trigonal Te [P3121], interstitial K
functional: HSE06
remark: a lower state may be missing; this method missed its lab check
most positive thermodynamically stable charge state: 1 e
lowest charge state that is stable: 0.00 e

a-InGaO (In:Ga = 1:1), Ga atom (bonded to 5 O; 3.05 Å from the defect) at an O vacancy holding two H (charge +2; as one H on metal and a hydroxyl; the missing O was bonded to 3 Ga; nearest metals Ga at 1.9 Å, Ga at 2.0 Å, Ga at 2.4 Å, In at 3.3 Å and Ga at 3.3 Å)
functional: r²SCAN
remark: not checked against measurements; a learned potential made the glass; without the cell's charged background, about 0.2 eV higher per unit of positive charge; with the core hole its sign may differ
initial-state Ga 1s core-level binding energy shift relative to the Ga average in the defect-free film: -0.02 eV
defect-induced initial-state shift in the Ga 1s binding energy of the same atom: 0.08 eV

SiGe (F-43m) with V on 1.56% of the Si sites (3.7×10²⁰ cm⁻³), ordered alloy, periodic array of neutral dopants, at the undoped r2SCAN lattice, no spin-orbit coupling
functional: LAK on r2SCAN geometries
remark: not checked against measurements
energy of the L-point electron valley measured from the conduction-band edge, without doping: 0.451 eV
doping-induced shift of the L valley relative to the conduction band edge: -0.011 eV

sulfur in-diffusion at the ferromagnetic nickel(100) surface, 1.8 S atoms/nm², from its most stable site on the surface to that 2.15 to 4.3 Å deep
functional: r2SCAN+rVV10 on rescaled rev-vdW-DF2 geometries
remark: not checked against measurements; the saddle leads to a state with a displaced host atom
overall activation barrier E<sub>a</sub> (not ZPE-corrected): 4.39 eV

(110) surface of MgF<sub>2</sub>, ligand transfer F* + AlCl(CH3)2 → CH3* + AlFCl(CH3), which hands CH3 to a top Mg atom (originally bonded to 5 F), 1.58 nm² cell
functional: transition-state theory on RPBE//r2SCAN+rVV10
remark: r2SCAN+rVV10 missed its lab check on barriers; a higher saddle may lie on the way; a lower path may exist; the barrier may be largely the molecule's release from another site; the products lie above the transition state; the saddle may be that of another motion
log10 of the rate in s⁻¹ at which a free site reacts over the barrier with the gas at 1 Torr, 350 °C: -9.5
log10 of the rate constant (s⁻¹) from the adsorbed state at 150 °C: -9.6
log10 of the rate constant (s⁻¹) from the adsorbed state at 250 °C: -5.4
log10 of the rate constant (s⁻¹) from the adsorbed state at 350 °C: -2.6

the gas-phase ligand exchange MoH(O)2I + SiH4 → MoH2(O)2 + SiH3I
functional: CCSD(T)//ωB97X-D3(BJ)
remark: not checked against measurements; the saddle lies below the separated products; its basis overbinds saddles with such heavy atoms, so the barrier is probably too low
enthalpic barrier at 298 K from infinitely separated reactants along the singlet reaction path: 80.9 kJ mol⁻¹

amorphous Ga-Zn oxide (Ga:Zn = 1:1), Ga atom (neighbours O at 1.80, 1.82, 1.85 and 1.98 Å; nearest metal Ga at 2.72 Å; 2.71 Å from the defect) at an O vacancy (charge +2; the missing O was bonded to 2 Ga and 1 Zn; nearest metals Ga at 2.7 Å, Ga at 3.2 Å, Ga at 3.3 Å, Zn at 3.4 Å and Ga at 3.5 Å)
functional: r²SCAN
remark: such values missed their lab check; a learned potential made the glass; includes a lasting rearrangement of the glass
gallium-71 quadrupolar coupling C_Q: 31.1 MHz
EFG asymmetry parameter η: 0.63

Cd adatom on freestanding h-BN (monolayer) with a Stone-Wales bond-rotation defect, where it lands from above
functional: r2SCAN+rVV10
remark: this method missed its lab check; the atom heals the defect
signed height from the midplane of the layer, positive above: 3.30 Å